Calculated properties

Li10SiP2Se12 (space group P42mc), -0.5% [100] uniaxial strain; r²SCAN (remark: doubtful); directionally averaged hole effective mass (harmonic mean): 2.835 m_0
NaLiNb2S4 (space group P-3m1); mBEEF; directionally averaged hole effective mass (harmonic mean): 0.603 m_0
Sn2BiScSe2S3 (space group Cm), (001) in-plane biaxial strain of +1.2%; r²SCAN; directionally averaged hole effective mass (harmonic mean): 0.341 m_0; ΔE vs. the undeformed cell: 1.986 meV atom⁻¹; half-trace of the in-plane stress tensor (compression negative): 1.034 GPa
MgPb2SnS4 (space group C2/m); PBEsol (remark: doubtful: the gap is so narrow that the bands may be inverted); directionally averaged hole effective mass (harmonic mean): 0.244 m_0